crystal & symmetry & functional & remark & computed band gap [eV] \\
\hline
monoclinic ordered Ge$_{0.25}$Si$_{0.75}$ & P2/m, no. 10 & WC & doubtful: the gap is so narrow that the bands may be crossed or inverted & 0.1 \\